{"formula": "Bi₈CoRh₂Zn", "sg": "No. 139", "xc": "OFR2", "calculated band gap Eg [eV]": 0.00}
{"formula": "Al₆InP₇", "sg": "No. 160", "xc": "HSE06", "calculated band gap Eg [eV]": 1.71}
{"formula": "Ba₂PbSrTe₄", "sg": "No. 10", "xc": "HSE06", "calculated band gap Eg [eV]": 2.63}
{"formula": "ε-bismuth oxide", "sg": "No. 56", "case": "+1% [100] uniaxial strain", "xc": "GW (G0W0 from r2SCAN)", "calculated band gap Eg [eV]": 3.27, "expt.": "unstrained Bi2O3 (P21/c): band gap = 2.8 eV (approximate)"}
{"formula": "AgFRaS", "sg": "No. 129", "case": "+1.5% [001] uniaxial strain", "xc": "r²SCAN", "calculated band gap Eg [eV]": 1.65}
{"formula": "Pd₃Se₇TaTe", "sg": "No. 6", "case": "-2.4% [001] uniaxial strain", "xc": "r2SCAN+D3(BJ)", "calculated band gap Eg [eV]": 0.00}
{"formula": "GaHg₂NaS₄", "sg": "No. 1", "xc": "HSE06", "calculated band gap Eg [eV]": 1.65}
{"formula": "Cd₄Y", "sg": "No. 51", "xc": "HSE06", "calculated band gap Eg [eV]": 0.00}
{"formula": "Au₂CoInPd", "sg": "No. 156", "case": "-1% [0001] uniaxial strain", "xc": "HISS", "calculated band gap Eg [eV]": 0.00}
{"formula": "Hf2TiO5", "sg": "Cmc21", "case": "at 6 GPa", "xc": "PBEsol", "remark": "doubtful: it relaxed to a cell whose proportions differ from the given one's by over 8%", "calculated band gap Eg [eV]": 0.00}
{"formula": "Pd₂S", "sg": "No. 194", "xc": "N12-SX", "calculated band gap Eg [eV]": 0.00}
{"formula": "montroydite (HgO)", "sg": "Pnma", "case": "-1.6% uniaxial strain along [010]", "xc": "r2SCAN+D3(BJ)", "calculated band gap Eg [eV]": 1.29, "expt.": "unstrained HgO (Pnma): band gap = 2.2 eV"}
{"formula": "O3-NaCoO2", "sg": "R-3m", "case": "+1% uniaxial strain along [1-100], other dimensions held", "xc": "PBEsol", "calculated band gap Eg [eV]": 0.78}
{"formula": "Mn2Ir3Zn", "sg": "P4/mmm", "xc": "PBEsol", "remark": "not the ground state", "calculated band gap Eg [eV]": 0.00}
{"formula": "AsAu₂PSr₂", "sg": "No. 187", "case": "+2.4% [112̄0] uniaxial strain", "xc": "GAM", "calculated band gap Eg [eV]": 0.00}
{"formula": "K3AsP2", "sg": "C2/c", "case": "-0.8% uniaxial strain along [100]", "xc": "DD-r2SCANH", "calculated band gap Eg [eV]": 1.39}
{"formula": "YAuOS", "sg": "Cmme", "case": "-1% biaxial strain in the (001) plane", "xc": "B3LYP", "calculated band gap Eg [eV]": 1.63}
{"formula": "InLiNiZr", "sg": "No. 216", "xc": "optB86b-vdW", "calculated band gap Eg [eV]": 0.66}
{"formula": "As₂In₃LiS₂", "sg": "No. 115", "xc": "HSE06", "calculated band gap Eg [eV]": 1.26}
{"formula": "Cs₄CuRbSb₂", "sg": "No. 166", "case": "-1% [11̄00] uniaxial strain", "xc": "HSE06", "calculated band gap Eg [eV]": 1.18}
{"formula": "HfPtS₈Sn₂", "sg": "No. 156", "xc": "HSE06", "calculated band gap Eg [eV]": 1.57}
{"formula": "La₃O₂Sn", "sg": "No. 139", "xc": "WC", "calculated band gap Eg [eV]": 0.00}
{"formula": "CN₄Si₂", "sg": "No. 41", "xc": "r2SCAN+rVV10", "calculated band gap Eg [eV]": 4.93}
{"formula": "Bi₂HgSn", "sg": "No. 131", "xc": "HISS", "calculated band gap Eg [eV]": 0.00}
{"formula": "CsCl-type CoSi", "sg": "Pm-3m", "case": "+0.5% uniaxial strain along [111]", "xc": "PBEsol+SOC", "calculated band gap Eg [eV]": 0.00}
{"formula": "CdMgS₂", "sg": "No. 8", "xc": "HSE06", "calculated band gap Eg [eV]": 3.16}
{"formula": "Al5Sb3As2", "sg": "C2", "xc": "DD-RSH-CAM", "calculated band gap Eg [eV]": 1.75}
{"formula": "InSSc₂", "sg": "No. 166", "case": "-3% [11̄00] uniaxial strain", "xc": "HSE06", "calculated band gap Eg [eV]": 0.00}
{"formula": "O₂SnZn", "sg": "No. 11", "xc": "r2SCAN+D3(BJ)", "calculated band gap Eg [eV]": 1.10}
{"formula": "BiPd₂Te", "sg": "No. 187", "case": "+2.4% strain along the [11̄00] axis, no transverse cell relaxation", "xc": "LDA", "calculated band gap Eg [eV]": 0.00}
{"formula": "germanium tetrabromide", "sg": "No. 121", "xc": "LDA", "calculated band gap Eg [eV]": 2.87}
{"formula": "Sb₄Sc₂Zn", "sg": "No. 115", "case": "(001) biaxial strain, ε∥ = +1.6%, ε⊥ = 0", "xc": "r²SCAN", "calculated band gap Eg [eV]": 0.00}